First-principles data

CsSc(HPO4)2 (space group P21/c) | r2SCAN | hole mass (along a): 2.9 m_e | hole mass (normal to the ab plane): 24 m_e | hole mass (along b): 28 m_e
NaU3O5S3 (space group P-62m) | r2SCAN | hole mass (in the ab plane): 7.7 m_e
NaTbSiS4 (space group P21/m) | r2SCAN | hole mass (along b): 0.41 m_e | hole mass (at 6° from the normal to the ab plane): 2.7 m_e | hole mass (at 6° from a): 3.8 m_e
NaLiMnO3 (space group C2/m) | r2SCAN+U | hole mass (at 3° from a): 4.3 m_e | hole mass (along b): 4.9 m_e | hole mass (at 3° from the normal to the ab plane): 10 m_e